DFT results

crystal	case	functional	remark	shortest distance from the molecule's Si to the surface's N [Å]	shortest distance from the molecule's Cl to the surface's Ti [Å]	shortest distance from the molecule's Si to the surface's Ti [Å]	percentage elongation of the most stretched Cl-Si bond of the adsorbate [%]	Q_Bader(adsorbate) [e]
TiN(100) (clean surface)	Si2Cl6 adsorbed, A = 1.16 nm² per cell	r2SCAN+rVV10	the adsorbed molecule has a nearly broken bond	1.84	2.43	2.70	22	-1.15